Dy2TeS2 (Immm), start: r²SCAN, carriers: holes
functional: G0W0 from r2SCAN, with spin-orbit coupling where it matters, at 300 K
remark: without spin-orbit coupling
m*_DOS (holes, G0W0): 0.85 m0